Computed values

* cubic ScNbFe4 (F-43m, No. 216): r2SCAN meta-GGA density 7.107 g/cm³, mean distance to the nearest neighbour 2.602 Å, lattice constant a 6.963 Å, mean distance from the Fe site to its 6 nearest neighbours 2.462 Å
* tetragonal LaAgMg5 (P4/mmm, No. 123): r2SCAN meta-GGA density 3.415 g/cm³, mean distance to the nearest neighbour 2.989 Å, lattice constant a 4.769 Å, lattice constant c 7.875 Å, mean distance from Mg to its 11 nearest neighbours 3.277 Å
* EuIrGe2 (R-3m): DFT (PBEsol) density 10.64 g/cm³, mean distance to the nearest neighbour 2.643 Å, lattice constant a 4.164 Å, lattice constant c 15.26 Å, mean distance from the Eu site to its 6 nearest neighbours 2.970 Å
* triclinic YLu5WO12 (P1, No. 1): r2SCAN meta-GGA density 9.081 g/cm³, mean distance to the nearest neighbour 2.069 Å, lattice constant a 6.322 Å, lattice constant b 6.344 Å, lattice constant c 6.358 Å, mean distance from Y to its 7 nearest neighbours 2.332 Å
* tetragonal CoPd2Ni (P4/mmm, No. 123): DFT (PBEsol) density 10.83 g/cm³, mean distance to the nearest neighbour 2.597 Å, lattice constant a 3.759 Å, lattice constant c 3.585 Å, mean distance from the Pd site to its 12 nearest neighbours 2.618 Å
* tetragonal KAuC2 (P4/mmm, No. 123): r2SCAN meta-GGA density 4.600 g/cm³, mean distance to the nearest neighbour 1.881 Å, mean distance from K to its 8 nearest neighbours 3.070 Å
* monoclinic Zn6S2Te3Se (Cm, No. 8): DFT (PBEsol) density 5.296 g/cm³, mean distance to the nearest neighbour 2.438 Å, lattice constant a 21.16 Å, lattice constant b 4.088 Å, lattice constant c 7.055 Å, β of the conventional cell 109.4 °
* rhombohedral RbLi2As (R-3m, No. 166): r2SCAN meta-GGA density 2.852 g/cm³, mean distance to the nearest neighbour 2.749 Å, lattice constant a 4.451 Å, lattice constant c 17.74 Å, mean distance from the Rb site to its 2 nearest neighbours 3.239 Å